Simulation summary

crystal; symmetry; method; superconducting transition temperature for μ* = 0.10 [K]; superconducting transition temperature for μ* = 0.16 [K]
Ca2NiPdZn intermetallic; Imm2; r2SCAN; 0.00; 0.00
CaPd5Si2; Immm; r2SCAN; 0.16; 0.00
tungsten silicide WSi; P4/nmm; PBEsol+SOC; 0.00; 0.00
rhodium germanide Rh2Ge; Pnma; r2SCAN; 1.7; 0.46
hafnium zirconium nitride HfZr3N; Pm-3m; r2SCAN; 2.4; 0.81
ThPtIn intermetallic; P-62m; PBEsol+SOC; 0.26; 0.00
beta-LiSn; -; PBEsol+SOC; 0.51; 0.00
NiCu3 intermetallic; Pmmm; r2SCAN; 0.00; 0.00
MgPd5Zn2 intermetallic; I4/mmm; r2SCAN; 0.00; 0.00
titanium tantalum boride TiTaB2; Amm2; PBEsol+SOC; 0.00; 0.00
sodium platinum boride NaPt3B; P6/mmm; r2SCAN; 0.00; 0.00
YNiGa5 intermetallic; P4/mmm; r2SCAN; 1.5; 0.40